Simulation summary

With r2SCAN meta-GGA, we obtain for an O atom (bonded to 3 In and 1 Ga; 3.87 Å from the defect) at an O vacancy (charge +2; the missing O was bonded to 2 In, 1 Ga and 1 Zn; nearest metals Zn at 2.0 Å, In at 2.4 Å, Ga at 2.6 Å, In at 2.8 Å and Zn at 3.2 Å) in amorphous InGaZnO4 (cooled at 3 K/ps) (remark: not checked against measurements; a learned potential made the glass; without the cell's charged background, about 0.2 eV higher per unit of positive charge; with the core hole its sign may differ) an initial-state O 1s binding-energy shift (relative to its element's mean in the defect-free film) of 0.18 eV and an initial-state O 1s binding-energy shift (relative to the same atom without the defect) of 0.13 eV.